Calculated properties

- Ge11 Sn1 (P-4m2, No. 115), neutral germanium vacancy (V_Ge) (site 4 of 6), 24-atom cell, Ge-rich: r²SCAN E_form 2.7 eV
- Ru3IrCu2Al6 (P4mm), neutral Cu-on-Ir antisite, 48-atom cell, from the pure elements: PET-MAD-S 1.6 (machine-learned potential) E_form 1.4 eV